Computed values

Formula  Symmetry  System  Functional  Remark  Average nearest-neighbour interatomic distance [Å]  Extent of the slab's atomic coordinates along the surface normal [Å]  Minimum interatomic distance [Å]
TaRhP  Pnma, orthorhombic  (010) facet, 3.7 Å film  r2SCAN  -  2.455  2.465  2.435
CrCdO6I  P312  (11-20) surface, 5.1 Å film  HSE06  not the ground state  1.791  4.880  1.618